First-principles data

Formula	Space group	Method	CIELAB lightness L*	CIELAB a*	Color parameter b*	C* (CIELAB color)
monoclinic CoPtGe2	#11	r2SCAN meta-GGA	77	0.00	5	5
hexagonal La2Pd2SiP	#187	r2SCAN meta-GGA	67	10	0.00	10